{"formula": "zinc-blende GaP", "sg": "F-43m", "case": "V on Ga's site, neutral, 2 unpaired electrons, 1e20 defects/cm³", "xc": "PBEsol (partly with r2SCAN force constants) + T-matrix and Boltzmann transport", "remark": "the same calculation in r2SCAN missed its lab check; leaves out scattering by the defect's spin or reorientation; from a small supercell, whose images affect the defect strongly", "lattice contribution to the thermal conductivity at 200 K [W m-1 K-1]": 83.2, "lattice contribution to the thermal conductivity at 400 K [W m-1 K-1]": 43.5, "lattice contribution to the thermal conductivity at 600 K [W m-1 K-1]": 29.0}
{"formula": "diamond (C)", "case": "substitutional Be atom (BeC), charge state -2, free-carrier scattering neglected, defect concentration 1 × 10²⁰ cm⁻³", "xc": "HSE06 (partly with r2SCAN force constants) + T-matrix and Boltzmann transport", "remark": "the same calculation in r2SCAN missed its lab check on dopants that give free carriers; from a small supercell, whose images affect the defect strongly", "lattice contribution to the thermal conductivity at 200 K [W m-1 K-1]": 3180, "lattice contribution to the thermal conductivity at 400 K [W m-1 K-1]": 1060, "lattice contribution to the thermal conductivity at 600 K [W m-1 K-1]": 749}
{"formula": "cubic In2O3", "case": "Mg dopant on an In site (MgIn), In position of site symmetry C2, defect charge +1, defect density 1E20/cm³, electron-phonon scattering not included", "xc": "HSE06 (partly with r2SCAN force constants) + T-matrix and Boltzmann transport", "remark": "the same calculation in r2SCAN missed its lab check on dopants that give free carriers; the defect's scattering is probably a little low", "lattice contribution to the thermal conductivity at 200 K [W m-1 K-1]": 17.7, "lattice contribution to the thermal conductivity at 400 K [W m-1 K-1]": 8.39, "lattice contribution to the thermal conductivity at 600 K [W m-1 K-1]": 5.81}
{"formula": "zinc-blende GaAs", "sg": "F-43m, cubic", "case": "C dopant on a Ga site (CGa), charge state +1, free-carrier scattering neglected, defect concentration 1 × 10²⁰ cm⁻³", "xc": "HSE06 (partly with r2SCAN force constants) + T-matrix and Boltzmann transport", "remark": "the same calculation in r2SCAN missed its lab check on dopants that give free carriers; the defect's scattering is probably a little low", "lattice contribution to the thermal conductivity at 200 K [W m-1 K-1]": 46.1, "lattice contribution to the thermal conductivity at 400 K [W m-1 K-1]": 24.5, "lattice contribution to the thermal conductivity at 600 K [W m-1 K-1]": 16.7}
{"formula": "baddeleyite (ZrO2)", "case": "interstitial H (H_i), q = +1, defect density 1×10²⁰ cm⁻³, without phonon-carrier scattering, orientational average", "xc": "PBEsol (partly with r2SCAN force constants) + T-matrix and Boltzmann transport", "remark": "the same calculation in r2SCAN missed its lab check on dopants that give free carriers; the defect's scattering is probably a little low; the host's anharmonic force constants fit less well than usual", "lattice contribution to the thermal conductivity at 200 K [W m-1 K-1]": 16.5, "lattice contribution to the thermal conductivity at 400 K [W m-1 K-1]": 7.69, "lattice contribution to the thermal conductivity at 600 K [W m-1 K-1]": 5.29}
{"formula": "zinc-blende InP", "sg": "F-43m, cubic", "case": "Ca dopant on an In site (CaIn), charge state -1, free-carrier scattering neglected, defect concentration 1 × 10²⁰ cm⁻³", "xc": "r2SCAN + T-matrix and Boltzmann transport", "remark": "this method missed its lab check on dopants that give free carriers; the defect's scattering is probably a little low", "lattice contribution to the thermal conductivity at 200 K [W m-1 K-1]": 30.2, "lattice contribution to the thermal conductivity at 400 K [W m-1 K-1]": 17.6, "lattice contribution to the thermal conductivity at 600 K [W m-1 K-1]": 12.4}
{"formula": "4H-SiC", "case": "Au dopant on a Si site (AuSi), 4H polytype, 1×10²⁰ cm⁻³ neutral defects on hexagonal Si sites, 3 unpaired electrons each, orientational average", "xc": "HSE06 (partly with r2SCAN force constants) + T-matrix and Boltzmann transport", "remark": "the same calculation in r2SCAN missed its lab check; leaves out scattering by the defect's spin or reorientation; from a small supercell, whose images affect the defect strongly", "lattice contribution to the thermal conductivity at 200 K [W m-1 K-1]": 181, "lattice contribution to the thermal conductivity at 400 K [W m-1 K-1]": 118, "lattice contribution to the thermal conductivity at 600 K [W m-1 K-1]": 88.6}
{"formula": "MgO", "sg": "Fm-3m, cubic", "case": "Pb dopant on a Mg site (PbMg), charge q = 0, n_def = 1×10²⁰ cm⁻³", "xc": "HSE06 (partly with r2SCAN force constants) + T-matrix and Boltzmann transport", "remark": "the same calculation in r2SCAN missed its lab check", "lattice contribution to the thermal conductivity at 200 K [W m-1 K-1]": 44.5, "lattice contribution to the thermal conductivity at 400 K [W m-1 K-1]": 27.1, "lattice contribution to the thermal conductivity at 600 K [W m-1 K-1]": 18.7}